r2SCAN + harmonic transition-state theory predicts that a Ge dangling-bond defect (three Si nearest neighbors) near the interface of SiO₂ with (001)-oriented relaxed Si₀.₇₅Ge₀.₂₅ (0.5 Å into the Si0.75Ge0.25 from interface 2, total charge 0, reaction: Ge• + H2O → Ge-OH + H) (remark: one path at one site in one model; the released atom ends up bonded, not free; an end point may not be fully relaxed; only H's modes are counted; no tunnelling; not checked against measurements) has a k_H/k_D for the forward reaction at 125 °C of 6.8 and a k_H/k_D for the forward reaction at 400 °C of 3.1.
r2SCAN + harmonic transition-state theory predicts that a Ge dangling bond (backed by two Ge and one Si) near the interface of SiO2 on relaxed Si0.25Ge0.75(001) (0.5 Å into the Si0.25Ge0.75 from interface 2, total charge -1, reaction: Ge-H + H in a bond of the channel → bare Ge + H2) (remark: one path at one site in one model; the bonds that change differ from those named; only H's modes are counted, with one too many at the saddle; no tunnelling; the same calculation in HSE06 missed its lab check) has a k_H/k_D for the forward reaction at 125 °C of 1.3 and a k_H/k_D for the forward reaction at 400 °C of 1.1.
r2SCAN + harmonic transition-state theory predicts that an O vacancy near the o-Hf₀.₅Zr₀.₅O₂(100)/a-SiO₂ interface (1.8 Å into the amorphous SiO2 from interface 1, total charge 0, reaction: Si-Si + HF → Si-F + H-Si) (remark: one path at one site in one model; an end point may not be fully relaxed; may include a change elsewhere in the stack; only H's modes are counted; no tunnelling; not checked against measurements) has a k_H/k_D for the forward reaction at 125 °C of 3.1 and a k_H/k_D for the forward reaction at 400 °C of 2.1.
r2SCAN+rVV10 + harmonic transition-state theory gives an O DB with two Al back bonds near the amorphous Al₂O₃/monolayer WSe₂ interface (1.3 Å into the amorphous Al2O3 from interface 1, total charge 0, reaction: O-H → bare O + H on a nearby anion) (remark: one path at one site in one model; may include a change elsewhere in the stack; only H's modes are counted; no tunnelling; not checked against measurements) a k_H/k_D for the forward reaction at 125 °C of 3.9, a k_H/k_D for the forward reaction at 400 °C of 2.5, a hydrogen/deuterium rate ratio of the back reaction at 125 °C of 4.0 and a hydrogen/deuterium rate ratio of the back reaction at 400 °C of 2.5.
r2SCAN + harmonic transition-state theory gives a Ge dangling bond back-bonded to three Ge atoms near the GeO₂/Ge(001) interface (1.5 Å into the Ge from interface 2, total charge 0, reaction: Ge-H + HF → Ge-F + H2) (remark: one path at one site in one model; the reactants have a lower arrangement; only H's modes are counted; no tunnelling; not checked against measurements) a k_H/k_D for the forward reaction at 125 °C of 2.6 and a k_H/k_D for the forward reaction at 400 °C of 1.9.
r2SCAN + harmonic transition-state theory gives an O vacancy near the interface of SiO2 on the polar faces of 4H-SiC (model 3) (0.6 Å into the amorphous SiO2 from interface 2, the C face, (000-1), of 4H-SiC against SiO2, total charge 0, reaction: Si-C + H2 → Si-H + H-C) (remark: one path at one site in one model; may include a change elsewhere in the stack; only H's modes are counted; no tunnelling; not checked against measurements) a k_H/k_D for the forward reaction at 125 °C of 1.3, a k_H/k_D for the forward reaction at 400 °C of 1.6, a hydrogen/deuterium rate ratio of the back reaction at 125 °C of 3.2 and a hydrogen/deuterium rate ratio of the back reaction at 400 °C of 2.2.
r2SCAN + harmonic transition-state theory predicts that the •Si≡O3 defect near the interface of SiO₂ on Si-strained Si₀.₅Ge₀.₅(001) (3.6 Å into the amorphous SiO2 from interface 2, total charge 0, reaction: Si-H → bare Si + H on a nearby anion) (remark: one path at one site in one model; only H's modes are counted; no tunnelling; the same calculation in HSE06 missed its lab check) has a k_H/k_D for the forward reaction at 125 °C of 2.1, a k_H/k_D for the forward reaction at 400 °C of 1.7, a hydrogen/deuterium rate ratio of the back reaction at 125 °C of 3.8 and a hydrogen/deuterium rate ratio of the back reaction at 400 °C of 2.4.
r2SCAN + harmonic transition-state theory predicts that a dangling bond of As3≡Ga• type near the In₀.₅Ga₀.₅As(110)/Al₂O₃ interface (0.8 Å into the In0.5Ga0.5As from interface 2, the lower (110) face of In0.5Ga0.5As against Al2O3, total charge 0, reaction: Ga-H → H in one of that atom's back bonds) (remark: one path at one site in one model; the bonds that change differ from those named; only H's modes are counted; no tunnelling; not checked against measurements) has a k_H/k_D for the forward reaction at 125 °C of 1.8, a k_H/k_D for the forward reaction at 400 °C of 1.6, a hydrogen/deuterium rate ratio of the back reaction at 125 °C of 2.0 and a hydrogen/deuterium rate ratio of the back reaction at 400 °C of 1.7.
r2SCAN+rVV10 + harmonic transition-state theory predicts that a singly coordinated O bonded to one Hf near the a-HfO₂/monolayer WSe₂ interface (1.2 Å into the amorphous HfO2 from interface 1, total charge 0, reaction: O-H → bare O + H on a nearby anion) (remark: one path at one site in one model; only H's modes are counted, with one too many at the saddle; no tunnelling; not checked against measurements) has a k_H/k_D for the forward reaction at 125 °C of 1.0, a k_H/k_D for the forward reaction at 400 °C of 1.0, a hydrogen/deuterium rate ratio of the back reaction at 125 °C of 1.1 and a hydrogen/deuterium rate ratio of the back reaction at 400 °C of 1.0.
r2SCAN + harmonic transition-state theory predicts that a Si dangling bond backed by two O and one Si near the SiO₂/Si(110) interface (1.4 Å into the amorphous SiO2 from interface 1, total charge 0, reaction: Si-F + H2O → Si-OH + HF) (remark: one path at one site in one model; a route with other bond changes is lower; only H's modes are counted, with one too many at the saddle; no tunnelling; not checked against measurements) has a k_H/k_D for the forward reaction at 125 °C of 2.6 and a k_H/k_D for the forward reaction at 400 °C of 1.7.
r2SCAN + harmonic transition-state theory predicts that a regular bond between Si and O near the interface of HfO₂/SiO₂/Si(110) (1.0 Å into the amorphous SiO2 from interface 1, the upper (110) face of Si against SiO2, total charge 0, reaction: among the atoms of Si-O + H2, a step that breaks H-H and forms O-H and Si-H) (remark: one path at one site in one model; a more direct path may be much lower; may include a change elsewhere in the stack; the reactants have a lower arrangement; only H's modes are counted, with one too many at the saddle; no tunnelling; not checked against measurements) has a k_H/k_D for the forward reaction at 125 °C of 0.7 and a k_H/k_D for the forward reaction at 400 °C of 1.0.